Computed values

According to r²SCAN + T-matrix and Boltzmann transport, As on Ga's site in alpha-Ga2O3 (R-3c) (charge +2, no free-carrier scattering, 1e20 defects/cm³, averaged over directions) (remark: this method missed its lab check on dopants that give free carriers) has a lattice thermal conductivity at 300 K (with only the defect's mass change) of 16.3 W/(m K).

At the HSE06 (partly with r²SCAN force constants) + T-matrix and Boltzmann transport level, Cl on the C site in zinc-blende SiC (q = +3, n<sub>def</sub> = 1 × 10²⁰ cm⁻³, no scattering by free carriers) (remark: the same calculation in r2SCAN missed its lab check on dopants that give free carriers; the defect's scattering is probably a little low; may not be converged in the phonon mesh; from a small supercell, whose images affect the defect strongly) shows a lattice thermal conductivity at 300 K (free paths limited by boundaries to 20 nm) of 29.2 W/(m K), a lattice thermal conductivity at 300 K (free paths limited by boundaries to 100 nm) of 62.7 W/(m K) and a lattice thermal conductivity at 300 K (free paths limited by boundaries to 1000 nm) of 118 W/(m K).

At the PBEsol (partly with r²SCAN force constants) + T-matrix and Boltzmann transport level, O in an interstitial position in zinc-blende AlAs (No. 216) (defect conc. 1E20/cm³, charge 0) (remark: the same calculation in r2SCAN missed its lab check; from a small supercell, whose images affect the defect strongly; rough, as an atom is too loosely held to be harmonic) shows a lattice thermal conductivity at 300 K (with only the defect's force-constant change, as if it had no mass) of 40.2 W/(m K).

At the r²SCAN + T-matrix and Boltzmann transport level, N on the O site in m-HfO<sub>2</sub> (O site with CN = 3, q = -1, excl. free-carrier scattering, direction-averaged) (remark: this method missed its lab check on dopants that give free carriers; the defect's scattering is probably a little low; the host's anharmonic force constants fit less well than usual) shows a lattice thermal conductivity at 300 K (1e17 defects/cm³) of 13.0 W/(m K), a lattice thermal conductivity at 300 K (1e18 defects/cm³) of 13.0 W/(m K), a lattice thermal conductivity at 300 K (1e19 defects/cm³) of 13.0 W/(m K), a lattice thermal conductivity at 300 K (1e20 defects/cm³) of 12.7 W/(m K) and a lattice thermal conductivity at 300 K (1e21 defects/cm³) of 10.7 W/(m K).

At the HSE06 (partly with r²SCAN force constants) + T-matrix and Boltzmann transport level, the nitrogen monovacancy (V_N) in wurtzite GaN (q = +1, n<sub>def</sub> = 1 × 10²⁰ cm⁻³, no scattering by free carriers) (remark: the same calculation in r2SCAN missed its lab check on dopants that give free carriers; the defect's scattering is probably a little low; a lower structure may have been missed; this charge state may not be the stable one) shows a lattice thermal conductivity at 300 K (perpendicular to c) of 100 W/(m K) and a lattice thermal conductivity at 300 K (along c) of 93.3 W/(m K).

At the HSE06 (partly with r²SCAN force constants) + T-matrix and Boltzmann transport level, F in an interstitial position in zinc-blende InAs (No. 216) (charge state -1, free-carrier scattering neglected) (remark: the same calculation in r2SCAN missed its lab check on dopants that give free carriers; the defect's scattering is probably a little low) shows a lattice thermal conductivity at 300 K (1e17 defects/cm³) of 27.2 W/(m K), a lattice thermal conductivity at 300 K (1e18 defects/cm³) of 27.0 W/(m K), a lattice thermal conductivity at 300 K (1e19 defects/cm³) of 25.1 W/(m K), a lattice thermal conductivity at 300 K (1e20 defects/cm³) of 18.1 W/(m K) and a lattice thermal conductivity at 300 K (1e21 defects/cm³) of 9.00 W/(m K).

According to PBEsol (partly with r²SCAN force constants) + T-matrix and Boltzmann transport, N on the O site in cubic In<sub>2</sub>O<sub>3</sub> (electrically neutral, paramagnetic with 1 unpaired e⁻) (remark: the same calculation in r2SCAN missed its lab check; leaves out scattering by the defect's spin or reorientation) has a lattice thermal conductivity at 300 K (1e17 defects/cm³) of 12.8 W/(m K), a lattice thermal conductivity at 300 K (1e18 defects/cm³) of 12.8 W/(m K), a lattice thermal conductivity at 300 K (1e19 defects/cm³) of 12.7 W/(m K), a lattice thermal conductivity at 300 K (1e20 defects/cm³) of 11.8 W/(m K) and a lattice thermal conductivity at 300 K (1e21 defects/cm³) of 8.47 W/(m K).

At the r²SCAN + T-matrix and Boltzmann transport level, Fe on the Al site in 2H-AlN (neutral charge state, spin moment 5 μ<sub>B</sub>, orientationally averaged) (remark: this method missed its lab check; leaves out scattering by the defect's spin or reorientation) shows a lattice thermal conductivity at 300 K (1e17 defects/cm³) of 344 W/(m K), a lattice thermal conductivity at 300 K (1e18 defects/cm³) of 340 W/(m K), a lattice thermal conductivity at 300 K (1e19 defects/cm³) of 307 W/(m K), a lattice thermal conductivity at 300 K (1e20 defects/cm³) of 198 W/(m K) and a lattice thermal conductivity at 300 K (1e21 defects/cm³) of 82.4 W/(m K).

At the HSE06 (partly with r²SCAN force constants) + T-matrix and Boltzmann transport level, C on B's site in zinc-blende BP (F-43m) (neutral, 1 unpaired electron) (remark: the same calculation in r2SCAN missed its lab check; leaves out scattering by the defect's spin or reorientation; from a small supercell, whose images affect the defect strongly) shows a lattice thermal conductivity at 300 K (1e17 defects/cm³) of 536 W/(m K), a lattice thermal conductivity at 300 K (1e18 defects/cm³) of 535 W/(m K), a lattice thermal conductivity at 300 K (1e19 defects/cm³) of 526 W/(m K), a lattice thermal conductivity at 300 K (1e20 defects/cm³) of 456 W/(m K) and a lattice thermal conductivity at 300 K (1e21 defects/cm³) of 247 W/(m K).

At the r²SCAN + T-matrix and Boltzmann transport level, P on the Zn site in ZnInGaO<sub>4</sub> (No. 160) (modeled as ordered, net charge +3 per defect, ignoring phonon scattering by free carriers, mean over all directions) (remark: this method missed its lab check on dopants that give free carriers; the defect's scattering is probably a little low; the real, disordered material conducts heat much less well) shows a lattice thermal conductivity at 300 K (1e17 defects/cm³) of 24.7 W/(m K), a lattice thermal conductivity at 300 K (1e18 defects/cm³) of 24.5 W/(m K), a lattice thermal conductivity at 300 K (1e19 defects/cm³) of 22.9 W/(m K), a lattice thermal conductivity at 300 K (1e20 defects/cm³) of 16.6 W/(m K) and a lattice thermal conductivity at 300 K (1e21 defects/cm³) of 8.49 W/(m K).

At the HSE06 (partly with r²SCAN force constants) + T-matrix and Boltzmann transport level, a vacancy on Ge's site in rutile GeO2 (P42/mnm) (charge -4, no free-carrier scattering, 1e20 defects/cm³) (remark: the same calculation in r2SCAN missed its lab check on dopants that give free carriers; the defect's scattering is probably a little low; the change in the bonds probably reaches beyond the atoms calculated; a lower structure may have been missed; this charge state may not be the stable one) shows a lattice thermal conductivity at 300 K (perpendicular to c) of 29.3 W/(m K) and a lattice thermal conductivity at 300 K (along c) of 44.5 W/(m K).

At the HSE06 (partly with r²SCAN force constants) + T-matrix and Boltzmann transport level, Li in an interstitial position in zinc-blende GaAs (No. 216) (charge state +1, free-carrier scattering neglected) (remark: the same calculation in r2SCAN missed its lab check on dopants that give free carriers; the defect's scattering is probably a little low) shows a lattice thermal conductivity at 300 K (1e17 defects/cm³) of 46.2 W/(m K), a lattice thermal conductivity at 300 K (1e18 defects/cm³) of 46.1 W/(m K), a lattice thermal conductivity at 300 K (1e19 defects/cm³) of 45.0 W/(m K), a lattice thermal conductivity at 300 K (1e20 defects/cm³) of 38.7 W/(m K) and a lattice thermal conductivity at 300 K (1e21 defects/cm³) of 24.3 W/(m K).

According to r²SCAN + T-matrix and Boltzmann transport, Ga on the In site in wurtzite InN (No. 186) (charge state 0, defect concentration 1×10²⁰ cm⁻³, orientational average) (remark: this method missed its lab check) has a lattice thermal conductivity at 300 K (free paths limited by boundaries to 20 nm) of 10.6 W/(m K), a lattice thermal conductivity at 300 K (free paths limited by boundaries to 100 nm) of 24.4 W/(m K) and a lattice thermal conductivity at 300 K (free paths limited by boundaries to 1000 nm) of 48.4 W/(m K).

At the PBEsol (partly with r²SCAN force constants) + T-matrix and Boltzmann transport level, a substitutional Ge impurity in C (No. 227) (defect conc. 1E20/cm³, charge 0) (remark: the same calculation in r2SCAN missed its lab check) shows a lattice thermal conductivity at 300 K (with only the defect's mass change) of 609 W/(m K) and a lattice thermal conductivity at 300 K (with only the defect's force-constant change) of 1180 W/(m K).

According to PBEsol (partly with r²SCAN force constants) + T-matrix and Boltzmann transport, Sr on Al's site in alpha-Al2O3 (R-3c) (charge -1, Sr relaxed off the site, no free-carrier scattering, 1e20 defects/cm³, averaged over directions) (remark: the same calculation in r2SCAN missed its lab check on dopants that give free carriers) has a lattice thermal conductivity at 300 K (with only the defect's mass change) of 30.1 W/(m K).

At the r²SCAN + T-matrix and Boltzmann transport level, C on Zr's site in monoclinic ZrO2 (P21/c) (neutral, C relaxed off the site, like an interstitial beside a vacancy, 1e20 defects/cm³, averaged over directions) (remark: this method missed its lab check; the host's anharmonic force constants fit less well than usual) shows a lattice thermal conductivity at 300 K (free paths limited by boundaries to 20 nm) of 4.21 W/(m K), a lattice thermal conductivity at 300 K (free paths limited by boundaries to 100 nm) of 5.79 W/(m K) and a lattice thermal conductivity at 300 K (free paths limited by boundaries to 1000 nm) of 7.44 W/(m K).

At the r²SCAN + T-matrix and Boltzmann transport level, Co on the Ge site in zinc-blende GeSi (ordered cell, defect charge -1, defect density 1e20 cm⁻³, scattering by free carriers not included) (remark: this method missed its lab check on dopants that give free carriers; rough, as its electronic state depends on the k-points; the real, disordered material conducts heat much less well; rough, as its distortion may be an artifact of one k-point) shows a lattice thermal conductivity at 300 K (free paths limited by boundaries to 20 nm) of 7.57 W/(m K), a lattice thermal conductivity at 300 K (free paths limited by boundaries to 100 nm) of 14.6 W/(m K) and a lattice thermal conductivity at 300 K (free paths limited by boundaries to 1000 nm) of 22.0 W/(m K).

At the PBEsol (partly with r²SCAN force constants) + T-matrix and Boltzmann transport level, Na on the B site in BN (No. 216) (q = -2, n<sub>def</sub> = 1 × 10²⁰ cm⁻³, no scattering by free carriers) (remark: the same calculation in r2SCAN missed its lab check on dopants that give free carriers; the defect's scattering is probably a little low) shows a lattice thermal conductivity at 300 K (with only the defect's force-constant change) of 370 W/(m K).

At the r²SCAN + T-matrix and Boltzmann transport level, Hf on Zn's site in wurtzite ZnO (P63mc) (charge +2, no free-carrier scattering, 1e20 defects/cm³, averaged over directions) (remark: this method missed its lab check on dopants that give free carriers; the defect's scattering is probably a little low; the change in the bonds probably reaches beyond the atoms calculated) shows a lattice thermal conductivity at 300 K (with only the defect's force-constant change) of 30.6 W/(m K).

According to HSE06 (partly with r²SCAN force constants) + T-matrix and Boltzmann transport, Ni on the B site in cubic BAs (No. 216) (net charge: -1, unpaired electrons: 2, free-carrier scattering omitted) (remark: the same calculation in r2SCAN missed its lab check on dopants that give free carriers; leaves out scattering by the defect's spin or reorientation; from a small supercell, whose images affect the defect strongly; rough, as an atom is too loosely held to be harmonic) has a lattice thermal conductivity at 300 K (1e17 defects/cm³) of 1570 W/(m K), a lattice thermal conductivity at 300 K (1e18 defects/cm³) of 1240 W/(m K), a lattice thermal conductivity at 300 K (1e19 defects/cm³) of 459 W/(m K) and a lattice thermal conductivity at 300 K (1e20 defects/cm³) of 77.6 W/(m K).

According to HSE06 (partly with r²SCAN force constants) + T-matrix and Boltzmann transport, a substitutional Er impurity in diamond cubic Si (No. 227) (off-centre Er configuration with q = -1, phonon–electron scattering omitted) (remark: the same calculation in r2SCAN missed its lab check on dopants that give free carriers; rough, as it's largely extrapolated to long waves; from a small supercell, whose images affect the defect strongly; rough, as an atom is too loosely held to be harmonic) has a lattice thermal conductivity at 300 K (1e21 defects/cm³) of 9.01 W/(m K).

According to PBEsol (partly with r²SCAN force constants) + T-matrix and Boltzmann transport, Se on P's site in zinc-blende InP (F-43m) (charge +1, no free-carrier scattering) (remark: the same calculation in r2SCAN missed its lab check on dopants that give free carriers; the defect's scattering is probably a little low) has a lattice thermal conductivity at 300 K (1e17 defects/cm³) of 51.0 W/(m K), a lattice thermal conductivity at 300 K (1e18 defects/cm³) of 50.2 W/(m K), a lattice thermal conductivity at 300 K (1e19 defects/cm³) of 44.6 W/(m K), a lattice thermal conductivity at 300 K (1e20 defects/cm³) of 28.9 W/(m K) and a lattice thermal conductivity at 300 K (1e21 defects/cm³) of 14.1 W/(m K).